{"formula": "ordered SnS0.25Se0.25Te0.5", "sg": "Pm", "xc": "r2SCAN+rVV10", "mean distance from Sn to its 3 nearest neighbours [Å]": 2.839}